Computed values

Q: What does r2SCAN+rVV10 give for monolayer PtS2 on PtTe2?
A: The unrelaxed interfacial cleavage energy is 0.270 J/m2, the interfacial spacing is 3.35 Å, the contact work function is 4.39 eV and the vacuum level change (sheet-covered minus bare surface) is 0.442 eV.

Q: What does r2SCAN+rVV10 give for W(110) in contact with LaScO₃(100) (orthorhombic perovskite structure) (remark: this method failed a lab check: a work of adhesion's change between two substrates)?
A: The interface separation energy is 2.05 J/m2, the work of adhesion W_ad (at most 2γ_metal) is 2.05 J/m2 and the wetting angle θ is 118 degrees.

Q: What does r2SCAN+rVV10 with HSE06 band edges give for the orthorhombic P(010)/tetragonal CaO₂(001) heterojunction, fit 2?
A: The VBO (P − CaO₂) is 1.39 eV and the CBO (P − CaO₂) is -3.33 eV.

Q: What does r2SCAN+rVV10 give for hexagonal Mg(0001) on rhombohedral Fe₂O₃(011̄2), fit 3 (remark: this method failed a lab check: work of separation)?
A: The work of separation per unit area is 2.34 J/m2.

Task: estimate the r2SCAN+rVV10 with HSE06 band edges result for monolayer WSe2 on Cd(0001) (remark: this method failed a lab check: a barrier's change between two contacts, against spectra).
Answer: φ_Bn 0.477 eV and φ_Bp 1.27 eV

Task: estimate the HSE06 + SOC result for the In₀.₂₅Al₀.₁₂₅Ga₀.₆₂₅N/GaN heterojunction, strained to In₀.₂₅Al₀.₁₂₅Ga₀.₆₂₅N (0001).
Answer: calculated band gap of In₀.₂₅Al₀.₁₂₅Ga₀.₆₂₅N 2.44 eV

Q: What does r2SCAN+rVV10 give for hexagonal Ru₂B₃(101̄0) on B2 HoHg(110)?
A: The work of separation per unit area is 3.31 J/m2, the shortest nearest-neighbour distance across the interface is 2.47 Å and the work function of Ru₂B₃ minus that of HoHg is 1.31 eV.

Task: estimate the r2SCAN, from the optical spectrum result for AlSc₄N₃ in P6₃/mmc (wavelength: 450, thickness: 10).
Answer: ω_p,intra 3.70 eV

Task: estimate the r2SCAN+rVV10 result for trigonal TiSe₂(0001) on hexagonal MoSe₂(0001) (remark: this method failed a lab check: work of separation).
Answer: work of separation per unit area 0.314 J/m2

Q: What does r2SCAN+rVV10 give for tetragonal NaMgAs(001) on chalcopyrite MgGeAs₂(001)?
A: The work of separation per unit area is 0.652 J/m2, the shortest nearest-neighbour distance across the interface is 2.44 Å and the interface dipole potential step ΔV is -2.97 eV.

Task: estimate the r2SCAN+rVV10 with HSE06 band edges result for R-3m NaLuS2(0001) on C2/c Bi2Se3O10(110), fit 2.
Answer: VBO (NaLuS₂ − Bi₂Se₃O₁₀) 2.49 eV and CBO (NaLuS₂ − Bi₂Se₃O₁₀) 1.05 eV

Q: What does r2SCAN+rVV10 with HSE06 band edges give for a film of TiSi₂(021) [Cmcm] on orthorhombic perovskite YScO₃(100) (remark: this method failed a lab check: a barrier's change between two metals on one substrate)?
A: The φ_Bn is 2.25 eV and the φ_Bp is 4.05 eV.